{"compound": "O added to a regular As-As bond near the interface of Al2O3 on the As-terminated (001) face of GaAs", "system": "1.0 Å inside the GaAs from interface 1, where its top As-terminated (001) surface meets Al2O3", "method": "HSE06", "remark": "one site in one model; one charge is only metastable; the passivant doesn't stay bonded at the defect; the defect moves or rebonds away from this site; includes a wider rearrangement of the stack; this method missed its lab check", "transition level above valence band of GaAs (+2/0) [eV]": -0.18, "transition level above valence band of GaAs (+1/0) [eV]": -0.79}
{"compound": "As monovacancy near the interface of HfO2-capped, Ga-terminated GaAs(001)", "system": "IF 1, upper cation-terminated (001) GaAs face against HfO2, depth 1.8 Å in GaAs, NN: 4 Ga", "method": "HSE06", "remark": "one site in one model; one charge is only metastable; the defect moves or rebonds away from this site; not converged with the cell's size; this method missed its lab check", "transition level above valence band of GaAs (-3/-4) [eV]": 2.25, "transition level below conduction band of GaAs (-3/-4) [eV]": -1.00, "transition level above valence band of amorphous HfO2 (-3/-4) [eV]": 4.42, "transition level below conduction band of amorphous HfO2 (-3/-4) [eV]": 1.13}